r2SCAN+rVV10 gives the interface between Nb(110) and HfO2(101) (tetragonal zirconia structure) (remark: this method failed a lab check: a work of adhesion's change between two substrates) a W_sep of 2.03 J m⁻², a W_adh (upper limit 2 × metal surface energy) of 2.03 J m⁻² and a Young–Dupré contact angle of 100 °. r2SCAN+rVV10 gives cubic NaCl(110) on orthorhombic ScAlN2(010) [wurtzite (10-10)], coincidence cell 2 a W_sep of 0.760 J m⁻², a minimum distance across the interface d_min of 2.33 Å and an interface dipole potential of -0.289 eV. r2SCAN+rVV10 with HSE06 band edges predicts that the tetragonal AlInP2(112) [zincblende (110)]/cubic MnS(100) interface has an Ev(AlInP2) - Ev(MnS) of -0.0565 eV and an Ec(AlInP2) - Ec(MnS) of -0.689 eV. r2SCAN+rVV10 with HSE06 band edges gives the t-ZrO2(100)/tetragonal MgF2(110) interface an Ev(ZrO2) - Ev(MgF2) of 3.25 eV and an Ec(ZrO2) - Ec(MgF2) of -0.688 eV. r2SCAN+rVV10 with HSE06 band edges gives a film of anti-ThCr2Si2-type Gd2BiO2(001) on rhombohedral NaTmS2(10-14) (remark: this method failed a lab check: a barrier's change between two metals on one substrate; 4f levels left out) a ΦBn of 0.219 eV and a ΦBp of 2.95 eV. PBEsol gives Hf2Ni in I4/mcm a bulk modulus of 143 GPa. r2SCAN+rVV10 predicts that orthorhombic FeAl3Si2(001) on cubic SrS(100) (remark: this method failed a lab check: work of separation) has a W_sep of 1.40 J m⁻². r²SCAN predicts that ZnCo2O4 in Fd-3m has a formation energy of -1.50 eV/atom. r2SCAN+rVV10 gives Fm-3m TaC(100) on Pm-3m TiRu(110), fit 2 a W_sep of 3.51 J m⁻², a minimum distance across the interface d_min of 2.24 Å and a contact potential difference V_CPD of -1.04 eV. r2SCAN+rVV10 gives cubic CaSe(100) on trigonal CaMg2As2(10-11) a W_sep of 0.719 J m⁻², a minimum distance across the interface d_min of 2.58 Å and an interface dipole potential of -0.191 eV. r²SCAN predicts that Fe3Ge on Ge(001) has a γ_int of 1.97 J m⁻². r2SCAN+rVV10 gives pyroxene-type BiGaO3(100) on tetragonal Zr3GeO8(001) a W_sep of 1.79 J m⁻², a minimum distance across the interface d_min of 2.19 Å and an interface dipole potential of -2.03 eV.